First-principles data

At the r2SCAN level, FeMnY2O6 (P-6m2) (pressure: 16 GPa) (remark: not the ground state) shows a total magnetic moment per atom of 0.87 μB per atom.
According to SevenNet-0+D3(BJ) (machine-learned potential), GeSi2N4 (Cc) (+1.6% uniaxial strain along [100], other dimensions held) has an energy relative to the unstrained structure of 2.757 meV per atom and a σ (uniaxial, tension positive) of 5.424 GPa.
At the PBE level, Os3LuB2 (P6/mmm) shows a DOS near E_F (about ±0.2 eV) of 0.520 states/eV per atom.
When unstrained Ga2O3 (α, corundum, R-3c) is measured, the band gap is 5.1 eV. At the AM05 level, α-gallium oxide (ε_[0001] = -2%, uniaxial) shows a calculated E_gap of 2.84 eV.
According to PBE+U, Ti2Fe2O7 (C2/m) has an E_form of -2.64 eV/atom.
At the PBEsol level, MgTeO4 (Cmcm) (remark: doubtful) shows a harmonic mean of the directional hole effective masses of 2.608 m0.
According to GFN1-xTB (tight binding), ordered PbS0.2Te0.8 (I4/mmm) has a modulus of rigidity (Hill average) of 43.30 GPa, an aggregate Young's modulus Y (VRH) of 112.4 GPa, a C11 of 140.3 GPa, a C12 of 118.6 GPa, a C13 of 3.75 GPa and a C33 of 306.8 GPa.
According to PBE, Cu2Co8TaTi (R3m) (ε_[0001] = -1%, uniaxial) has a calculated E_gap of 0.00 eV.
At the PBE+D3(BJ) level, ScSbSe2Te (R3m) (ε_[1-100] = +0.75%, uniaxial) shows an average volume per atom of 26.3 Å³/atom.
According to PBEsol, TiMgS3 (P1) ([100], [010] shear strain component = +2.25%) has an energy relative to the unstrained structure of 0.913 meV per atom and a tangential stress of 0.673 GPa.
At the TPSS level, cesium nickel chloride (CsNiCl3) (P63/mmc) shows a total magnetic moment per atom of 0.40 μB per atom.
According to MS2, FeNbB (P-62m) (remark: doubtful) has a total magnetic moment per atom of 0.21 μB per atom.
According to PBEsol, rhombohedral potassium niobate has an electron effective mass of 0.56 m0.
At the SevenNet-0 (machine-learned potential) level, V2Hf3N5 (R-3m) shows a modulus of rigidity (Hill average) of 70.93 GPa, an aggregate Young's modulus Y (VRH) of 194.9 GPa, a C11 of 346.7 GPa, a C12 of 230.9 GPa, a C13 of 198.7 GPa and a C33 of 363.8 GPa.
At the LDA level, ordered Si0.5Sn0.5 (P-6m2) shows an average volume per atom of 25.8 Å³/atom.
According to HSE06, WSi2O6 (C222) has a calculated E_gap of 1.90 eV.